Task: estimate the PET-OMat-S (machine-learned potential) result for neutral antisite aluminum on the antimony sublattice (next to 1 Al and 3 In) in AlInSb$_{2}$ [P3m1, No. 156] (36-atom cell, chemical potentials of the pure elements).
Answer: E$_{form}$ 1.62 eV